Computed values

Task: estimate the DFT (LDA) result for RbK2Br3 (#1).
Answer: V/N 34.2 Å3/atom

Q: What does PET-OMat-S (machine-learned potential) give for Hf3Ru2Ir (#123)?
A: The V/N is 17.2 Å3/atom.

Task: estimate the Stillinger-Weber (force field) result for Cd6Te4SSe (#8).
Answer: V/N 31.2 Å3/atom

Q: What does MACE-MPA-0 (machine-learned potential) give for CaY2O4 (#63)?
A: The V/N is 14.5 Å3/atom.

Task: estimate the DFT-r2SCAN result for Ir3CuAl3 (#8).
Answer: V/N 14.0 Å3/atom

Task: estimate the MACE-MPA-0 (machine-learned potential) result for MgZnSi2O6 (#15).
Answer: V/N 11.5 Å3/atom

Task: estimate the r²SCAN+D3(BJ)-ATM+SOC result for ThIrSi3 (#107).
Answer: V/N 17.5 Å3/atom

Q: What does SevenNet-0 (machine-learned potential) give for Mg2YAg (#44)?
A: The V/N is 22.8 Å3/atom.

Task: estimate the DFT-r2SCAN result for CaPt3Si (I4mm).
Answer: V/N 17.8 Å3/atom

Task: estimate the GAM result for B1 InSe.
Answer: V/N 28.7 Å3/atom

Q: What does DFT-PBEsol give for Zr5In (#65)?
A: The V/N is 21.9 Å3/atom.

Task: estimate the DFT-r2SCAN result for Ti3Ru (#225).
Answer: V/N 15.7 Å3/atom

Task: estimate the DFT-r2SCAN result for Ga3N2P (#36).
Answer: V/N 13.9 Å3/atom

Task: estimate the vdW-DF-cx result for IrPdCoNiSi2 (Pmm2).
Answer: V/N 12.4 Å3/atom

Q: What does DFT-PBEsol give for SrCaSeS3 (#39)?
A: The V/N is 22.5 Å3/atom.

Task: estimate the PET-OMAD-S (machine-learned potential) result for Pb8Sn2Se6Te3S (#6).
Answer: V/N 29.2 Å3/atom